First-principles data

monoclinic In₅Sn₄Bi₂ (space group C2/m) was studied in r2SCAN meta-GGA, where its free-carrier plasma frequency equals 6.34 eV, its root mean square (RMS) electron velocity on the Fermi surface equals 9.68 ×10⁵ m/s, its product of resistivity and mean free path equals 12.8 ×10⁻¹⁶ Ω m², its minimum plasma energy ħω_p equals 5.27 eV, its highest plasma frequency ω_p in any direction equals 7.31 eV and its product of resistivity and electron mean free path along the most favourable axis equals 10.1 ×10⁻¹⁶ Ω m².

monoclinic CsC₄O₃SF₉ (space group P2₁) was studied in r2SCAN + spin-orbit coupling, where its SOC-induced valence-band spin splitting equals 0.00 meV and its conduction band spin-splitting energy equals 0.00 meV.